Within r2SCAN+D4, the (110) surface of Rb2TeO2F4 in C2/m (5.2 Å film) is found to have a valence band maximum below the vacuum level of 5.7 eV. The (11-20) face of RbKCd₂As₂ in P-3m1 (film 4.5 angstroms in thickness) was studied in r²SCAN, where its valence band maximum below the vacuum level equals 2.9 eV.